Task: estimate the r²SCAN+U result for NiRh2O4 (Imma).
Answer: net moment 0.00 μB per atom

Task: estimate the r²SCAN result for tetragonal Hf2CuAu3 (P4/nmm) (remark: the magnetic order is undecided).
Answer: net moment 0.06 μB per atom

Task: estimate the r²SCAN result for tetragonal FeCoBe2 (I4/mmm).
Answer: net moment 0.00 μB per atom

Task: estimate the r²SCAN result for hexagonal Ni9Cu3Ge4Si2 (P-62m).
Answer: net moment 0.00 μB per atom

Q: What does r²SCAN give for ThZrSb (P4/nmm)?
A: The net moment is 0.00 μB per atom.

Task: estimate the r²SCAN result for tetragonal FeAl2Te (P4/nmm) (remark: the magnetic order is undecided).
Answer: net moment 0.00 μB per atom

Task: estimate the r²SCAN+rVV10 result for cubic KTcO3 (Pm-3m).
Answer: net moment 0.00 μB per atom

Q: What does r²SCAN give for CsRh3PtGe3 (Cmme)?
A: The net moment is 0.00 μB per atom.

Q: What does r²SCAN+rVV10 give for B3AsO6 (P213)?
A: The net moment is 0.00 μB per atom.

Task: estimate the r²SCAN result for monoclinic CoRhGe2 (P21/c).
Answer: net moment 0.00 μB per atom

Task: estimate the r²SCAN+rVV10 result for SbP4O12 (P-1).
Answer: net moment 0.00 μB per atom

Task: estimate the r²SCAN+rVV10 result for rhombohedral Y6HfN6F2 (R-3m).
Answer: net moment 0.00 μB per atom

Task: estimate the r²SCAN result for orthorhombic Ni2Th7O12 (Cmmm) (remark: the magnetic order is undecided).
Answer: net moment 0.00 μB per atom

Task: estimate the r²SCAN result for trigonal Ni3Zn2Ge4 (P-3m1).
Answer: net moment 0.00 μB per atom

Q: What does r²SCAN give for rhombohedral ScAl3C3 (R3m)?
A: The net moment is 0.00 μB per atom.

Q: What does r²SCAN give for hexagonal SrCe2O4 (P63/mmc)?
A: The net moment is 0.00 μB per atom.

Q: What does r²SCAN give for tetragonal Hf3Ru2Sn2 (I4/mmm)?
A: The net moment is 0.00 μB per atom.

Task: estimate the r²SCAN result for Ce8BiTh3O24 (P-3m1) (remark: the magnetic order is undecided).
Answer: net moment 0.03 μB per atom

Q: What does PBEsol give for monoclinic Sr3Ir5Te13 (C2/m)?
A: The net moment is 0.00 μB per atom.

Task: estimate the r²SCAN+rVV10 result for monoclinic AgCuGaBS4 (Pc).
Answer: net moment 0.00 μB per atom

Task: estimate the r²SCAN+rVV10 result for trigonal Ra3Pb6Te2Se7 (P-31m).
Answer: net moment 0.00 μB per atom

Task: estimate the HSE06 result for ZnBeO2 (Pna21).
Answer: net moment 0.00 μB per atom

Task: estimate the r²SCAN result for orthorhombic NiRh3 (Pmmn).
Answer: net moment 0.77 μB per atom

Q: What does HSEsol give for Na3NbO4 (P2/c)?
A: The net moment is 0.00 μB per atom.

Q: What does r²SCAN+rVV10 give for LuAlS3 (P-3m1)?
A: The net moment is 0.00 μB per atom.

Q: What does r²SCAN+rVV10 give for SnGeF4 (P21)?
A: The net moment is 0.00 μB per atom.

Q: What does LDA give for rhombohedral NaSc7HfTiN10 (R3m)?
A: The net moment is 0.00 μB per atom.

Task: estimate the r²SCAN+rVV10 result for RbCdBr3 (Pnma).
Answer: net moment 0.00 μB per atom

Task: estimate the r²SCAN result for rhombohedral AlV4S8 (R3m) (remark: the magnetic order is undecided).
Answer: net moment 0.08 μB per atom

Q: What does r²SCAN give for Sr2CaB2N4 (R-3m)?
A: The net moment is 0.00 μB per atom.

Task: estimate the r²SCAN result for Tm5SiS5 (C2/m) (remark: 4f moments left out).
Answer: net moment 0.00 μB per atom

Task: estimate the r²SCAN result for monoclinic hafnium germanate (P21/c).
Answer: net moment 0.00 μB per atom